Computed values

crystal & symmetry & case & theory & remark & result \\
\hline
baddeleyite (zirconia) & - & complex formed by Mg incorporated on the Zr sublattice and Si incorporated on the Zr sublattice, charge -1, spin 1/2, about C1 symmetry, nucleus: Mg with 7 O at 2.04 to 2.42 Å, part of the defect, 4.79 Å from the atom with the most spin & hybrid DFT (HSE06) & this charge is never the stable one & quadrupole coupling eQVzz/h of ²⁵Mg 4.75 MHz; field-gradient asymmetry η 0.27; net spin on the atom (in its Voronoi cell) 0.001 electrons \\
Al1 In1 P2 & P4̄m2 & Bi incorporated on the In sublattice, with the pure elements as reservoirs & hybrid DFT (HSE06) & not checked against measurements & formation energy with Fermi level in mid gap 2.25 eV; most stable charge with Fermi level in mid gap 0.00 e; formation energy with Fermi level at valence band top (charge +2) 0.84 eV; formation energy with Fermi level at valence band top (charge +1) 1.30 eV; formation energy with Fermi level at valence band top (charge 0) 2.25 eV \\